Crystal & Space group & Case & Functional & Remark & Result & experimental value \\
\hline
Pb2Ti3O8 (110) surface & #12 & 10.6 Å film & HISS & - & ionization potential 6.64 eV & - \\
Co2AgAl4 (11-20) surface & #160 & 4.2 Å film & WC & - & density of states within about 0.2 eV of the Fermi level 0.843 states/eV per atom; spin polarisation near the Fermi level -33.56 %; largest spin moment on one atom 1.642 μB & - \\
BaCu (11-20) surface & #166 & 6.6 Å film & r2SCAN & - & mean distance to the nearest neighbour 2.821 Å; distance between the film's outermost nuclei 4.468 Å; shortest distance between two atoms 2.421 Å & - \\
body-centered cubic elemental silver & - & - & HSE06 & - & calculated band gap 0.00 eV & Ag (Fm-3m): band gap = 0 eV (a metal, no gap) \\
ordered TiBr0.5I2.5 & #38 & - & HSE06+D3(BJ) & - & calculated widest gap near the Fermi level 1.731 eV; calculated gap between filled and empty levels 1.731 eV; largest spin moment on one atom 0.920 μB & - \\
CsVP2S7 & #5 & neutral vacancy on the S sublattice (v_S) (site 2 of 4), 33-atom cell, from the pure elements & HSE06 & - & formation energy 1.19 eV & - \\
ordered PbTe0.25Se0.75 & #12 & - & GFN1-xTB (tight binding) & doubtful: the cell and its end members may not have kept one structure & energy of mixing from PbTe and PbSe in the Cmcm structure 0.923 meV/atom & - \\
CdHg2S3 & I-4m2 & (100) surface, 4.1 Å film & GW (G0W0 from r2SCAN) & - & calculated band gap 3.30 eV & - \\
Cu7Zn2Ga2 & #44 & - & MACE-MPA-0 (machine-learned potential) & without LO-TO splitting & highest zone-center phonon 238 cm-1 & - \\
BaLa8Ir4 (110) surface & #12 & 8.2 Å film & vdW-DF2 & - & calculated band gap 0.00 eV & - \\
D0a NbNi3 (001) surface & - & 13.5 Å film & HSE06 & - & work function 4.26 eV & - \\
ordered Ba0.5Sr0.5Au2 & #191 & neutral vacancy on the Sr sublattice (V_Sr), 24-atom cell & PBEsol & - & density of states within about 0.4 eV of the Fermi level 0.283 states/eV per atom & - \\
ordered GaP0.75Sb0.25 & #38 & P-site Ge (Ge_P) (site 1 of 2), 8.33% Ge & PBEsol & - & calculated gap between filled and empty levels 0.000 eV & - \\
Ce2N2Se (11-20) surface & #164 & 5.8 Å film & r2SCAN+SOC & doubtful: it includes the strain energy of another functional's geometry & surface energy 1.08 J/m2 & - \\
KAuCl2 & #194 & - & PBEsol & - & elastic constant C33 24.86 GPa; elastic constant C44 0.88 GPa; Poisson's ratio (Hill average) 0.427; longitudinal speed of sound in a polycrystal 1.980 km/s; transverse speed of sound in a polycrystal 0.706 km/s; elastic Debye temperature 71.40 K & - \\
La5Sn2O12 & C2/m & Tl substituting for Sn, 1 in 4 & vdW-DF2 & - & density of states within about 0.4 eV of the Fermi level 0.955 states/eV per atom & - \\
SbTeCl & #156 & nanosheet, 3 layers & HISS+SOC & doubtful & work function 7.44 eV & - \\
Cs2GeF2Cl4 & #139 & Ge-site Ga (Ga_Ge), 1 in 4 & r2SCAN & - & lattice constant a 6.908 Å; lattice constant c 10.54 Å; mean distance from the doped site to its 2 nearest neighbours 1.854 Å; change in volume per atom -1.767 % & - \\
GdNiSb & F-43m & - & HLE16 & doubtful & largest spin moment on one atom 6.522 μB & - \\
CaCo4In6 & #121 & - & HISS & - & calculated band gap 0.00 eV & - \\
CaAgAsO4 & #63 & - & HSE06 & - & calculated widest gap near the Fermi level 3.115 eV; calculated gap between filled and empty levels 3.115 eV & - \\
FeCo2Ni2 & R-3m & (10-11) surface, 4.2 Å film & PBEsol+DMFT & - & largest lasting moment of a d shell in the paramagnet 2.449 μB; largest instantaneous moment of a d shell 2.707 μB & - \\
Ru3RhAl4 & I4/mmm & - & r2SCAN+SOC & - & density of states within about 0.4 eV of the Fermi level 0.575 states/eV per atom & - \\
Zr2TiAl3 (10-10) surface & #194 & 9.3 Å film & r2SCAN+SOC & - & work function 3.86 eV & - \\